Computed values

amorphous Al2O3 surface with an OH density of 7.2 nm⁻², reaction SiMe2Cl2 → SiMe2Cl* + Cl* (SiMe2Cl2 = dichlorodimethylsilane), supercell area 1.11 nm², p_gas = 10 Pa | transition-state theory on HSE06-D3(BJ)//r2SCAN+rVV10 (remark: r2SCAN+rVV10 missed its lab check on sticking probabilities; a lower path may exist; a product has no bond to the surface, and might desorb; one patch of a glass that a learned potential made; the product can fall back, so it assumes a further step that takes 1 s; the slab has a lower form; with estimated vibrations) | base-10 logarithm of the per-site net rate in s⁻¹ at 150 °C, assuming no competing reactions -4.0 | base-10 logarithm of the per-site net rate in s⁻¹ at 250 °C, assuming no competing reactions -3.4 | base-10 logarithm of the per-site net rate in s⁻¹ at 350 °C, assuming no competing reactions -3.0 | base-10 logarithm of the per-site net rate in s⁻¹ at 450 °C, assuming no competing reactions -3.5
bare Ru(0001) slab, reaction C2H3O2* + NH3 → AcOH + NH2* at a full inhibitor layer of acetic acid (bound by AcOH → C2H3O2* + ½ H2; 7.6 per nm²), supercell area 1.57 nm², p_gas = 10 Pa | transition-state theory on rev-vdW-DF2//r2SCAN+rVV10 (remark: r2SCAN+rVV10 missed its lab check on layers' densities and losses; includes a rearrangement of the surface) | base-10 logarithm of the per-site net rate in s⁻¹ at 150 °C, assuming no competing reactions -11.0 | base-10 logarithm of the per-site net rate in s⁻¹ at 250 °C, assuming no competing reactions -8.7 | base-10 logarithm of the per-site net rate in s⁻¹ at 350 °C, assuming no competing reactions -7.2 | base-10 logarithm of the per-site net rate in s⁻¹ at 450 °C, assuming no competing reactions -6.1
amorphous Si3N4 with 4.3 NH2 and 4.3 NH per nm², reaction PhCOOH → C7H5O2* + H* (PhCOOH = benzoic acid), 1.16 nm² cell, gas at 10 Pa | transition-state theory on r2SCAN+rVV10 (remark: this method missed its lab check on sticking probabilities; its edge-sharing tetrahedra may be unusually reactive; no saddle was found; one patch of a glass that a learned potential made; the product can fall back, so it assumes a further step that takes 1 s; the slab has a lower form) | base-10 logarithm of the per-site net rate in s⁻¹ at 150 °C, assuming no competing reactions 1.5 | base-10 logarithm of the per-site net rate in s⁻¹ at 250 °C, assuming no competing reactions -1.6 | base-10 logarithm of the per-site net rate in s⁻¹ at 350 °C, assuming no competing reactions -3.6 | base-10 logarithm of the per-site net rate in s⁻¹ at 450 °C, assuming no competing reactions -5.1
bare Cu(111), reaction [C6H6N]* + Hf(MeCp)2Me(OMe) → Me* + [C6H6N]Hf(MeCp)2(OMe) (Hf(MeCp)2Me(OMe) = methoxo(methyl)bis(methylcyclopentadienyl)hafnium) at a full inhibitor layer of aniline (bound by aniline → C6H6N* + ½ H2; 5.4 per nm²), 1.48 nm² cell, gas at 10 Pa | transition-state theory on optB88-vdW//r2SCAN+rVV10 (remark: not checked against measurements; a surface atom is drawn up, over an unknown barrier; an inhibitor lifts off the surface, over an unknown barrier; from a constrained structure, not a true saddle; its electronic state is in doubt; the final products' energy is unknown; with estimated vibrations) | base-10 logarithm of the per-site net rate in s⁻¹ at 150 °C, assuming no competing reactions -22.0 | base-10 logarithm of the per-site net rate in s⁻¹ at 250 °C, assuming no competing reactions -18.4 | base-10 logarithm of the per-site net rate in s⁻¹ at 350 °C, assuming no competing reactions -16.0
bare W(110) slab, reaction MoOF4 → MoF4* + O* at a full inhibitor layer of acetic acid (bound by AcOH → C2H3O2* + ½ H2; 7.4 per nm²), less one molecule per cell,, supercell area 1.48 nm², p_gas = 10 Pa | transition-state theory on optB88-vdW//r2SCAN+rVV10 (remark: not checked against measurements; the inhibitors move aside, over an unknown barrier; the product can fall back, so it assumes a further step that takes 1 s; with estimated vibrations) | base-10 logarithm of the per-site net rate in s⁻¹ at 250 °C, assuming no competing reactions 0.8 | base-10 logarithm of the per-site net rate in s⁻¹ at 400 °C, assuming no competing reactions -2.5 | base-10 logarithm of the per-site net rate in s⁻¹ at 550 °C, assuming no competing reactions -4.5
TiN(100) (clean surface), reaction [C5H7O2]* + Ru(EtCp)(dmpd) → dmpd* + [C5H7O2]Ru(EtCp)* (Ru(EtCp)(dmpd) = (2,4-dimethylpentadienyl)(ethylcyclopentadienyl)ruthenium) at a full inhibitor layer of acetylacetone (enol) (bound by Hacac → C5H7O2* + ½ H2; 3.4 per nm²), less one molecule per cell,, supercell area 1.78 nm², p_gas = 10 Pa | transition-state theory on rev-vdW-DF2//r2SCAN+rVV10 (remark: not checked against measurements; a structure isn't fully relaxed; from a constrained structure, not a true saddle; its electronic state is in doubt; the final products' energy is unknown; with estimated vibrations) | base-10 logarithm of the per-site net rate in s⁻¹ at 150 °C, assuming no competing reactions -61.3 | base-10 logarithm of the per-site net rate in s⁻¹ at 250 °C, assuming no competing reactions -49.8 | base-10 logarithm of the per-site net rate in s⁻¹ at 350 °C, assuming no competing reactions -42.1
methylated a-SiO2 representing SiOCH, with surface densities of 2.8 nm⁻² for Si-CH3 and 1.4 nm⁻² for OH, reaction O-H* + Ru(tmm)(CO)3 → O-Ru(CO)3(tmm·H)* (Ru(tmm)(CO)3 = tricarbonyl(trimethylenemethane)ruthenium) at a full inhibitor layer of HCOOH (bound by HCOOH + OH* → CHO2* + H2O; 1.4 per nm²), less one molecule per cell,, supercell area 1.45 nm², p_gas = 10 Pa | transition-state theory on ωB97M-V//r2SCAN+rVV10 (remark: not checked against measurements; one patch of a glass that a learned potential made; the product can fall back, so it assumes a further step that takes 1 s; the slab may have a lower form; with estimated vibrations) | base-10 logarithm of the per-site net rate in s⁻¹ at 150 °C, assuming no competing reactions -27.3 | base-10 logarithm of the per-site net rate in s⁻¹ at 250 °C, assuming no competing reactions -24.1 | base-10 logarithm of the per-site net rate in s⁻¹ at 350 °C, assuming no competing reactions -22.4
bare Mo(110) slab, reaction [C5H7O2]* + Mo(C6H6)2 → [C5H7O2]Mo(C6H6)* + C6H6 at a full inhibitor layer of acetylacetone (enol) (bound by Hacac → C5H7O2* + ½ H2; 3.3 per nm²), less one molecule per cell,, supercell area 1.54 nm², p_gas = 10 Pa | transition-state theory on r2SCAN+rVV10 (remark: not checked against measurements; a structure isn't fully relaxed; from a constrained structure, not a true saddle; other bonds change too; the constraint may raise the top; with estimated vibrations) | base-10 logarithm of the per-site net rate in s⁻¹ at 150 °C, assuming no competing reactions -21.0 | base-10 logarithm of the per-site net rate in s⁻¹ at 250 °C, assuming no competing reactions -17.1 | base-10 logarithm of the per-site net rate in s⁻¹ at 350 °C, assuming no competing reactions -14.5
amorphous HfO2 surface with an OH density of 6.7 nm⁻², reaction [C4H9S]* + HfCl4 → Cl* + [C4H9S]HfCl3 at a full inhibitor layer of butanethiol (bound by BuSH + OH* → C4H9S* + H2O; 3.3 per nm²), less one molecule per cell,, supercell area 1.19 nm², p_gas = 10 Pa | transition-state theory on optB88-vdW//r2SCAN+rVV10 (remark: not checked against measurements; from a constrained structure, not a true saddle; one patch of a glass that a learned potential made; the constraint may raise the top; the separated products may be too high; with estimated vibrations) | base-10 logarithm of the per-site net rate in s⁻¹ at 150 °C, assuming no competing reactions -8.8 | base-10 logarithm of the per-site net rate in s⁻¹ at 250 °C, assuming no competing reactions -3.4 | base-10 logarithm of the per-site net rate in s⁻¹ at 350 °C, assuming no competing reactions 0.2
amorphous TiO2 with 4.1 OH per nm², reaction HfCp(NMe2)3 → Hf(C5H5)(NMe2)2* + NMe2* (HfCp(NMe2)3 = (cyclopentadienyl)tris(dimethylamido)hafnium), 1.46 nm² cell, gas at 10 Pa | transition-state theory on optB88-vdW//r2SCAN+rVV10 (remark: r2SCAN+rVV10 missed its lab check on sticking probabilities; a higher saddle may lie on the way; one patch of a glass that a learned potential made; the adsorbed molecule has a nearly broken bond; the product can fall back, so it assumes a further step that takes 1 s; with estimated vibrations) | base-10 logarithm of the per-site net rate in s⁻¹ at 150 °C, assuming no competing reactions 3.2 | base-10 logarithm of the per-site net rate in s⁻¹ at 250 °C, assuming no competing reactions 0.9 | base-10 logarithm of the per-site net rate in s⁻¹ at 350 °C, assuming no competing reactions -2.1 | base-10 logarithm of the per-site net rate in s⁻¹ at 450 °C, assuming no competing reactions -4.3